Calculated properties

AlH(CH3)2 adsorbed on Al-terminated RuAl(100) precovered with 3.1 cyclopentadienyl (Cp) per nm², A = 1.61 nm²
functional: rev-vdW-DF2
remark: this method missed its lab check on clean surfaces; an adsorbed state may be short-lived; the clean surface's cell may differ in width; it binds differently on the clean surface
shift in adsorption energy vs. the clean surface (positive if weaker): 0.99 eV

aqueous conversion of [In(CN)(H2O)5]²⁺ (octahedral, singlet, ligand bound by 1 C) to [In(CN)(H2O)6]²⁺ (pentagonal bipyramidal, singlet, ligand bound by 1 C), balanced by liquid water; ligand, in any protonation state: cyanide
functional: LC-ωPBE-D3(BJ)/SMD//B3LYP-D4 with no outer waters
remark: not checked against measurements
standard free energy change ΔG° at 25 °C: 24.6 kJ mol⁻¹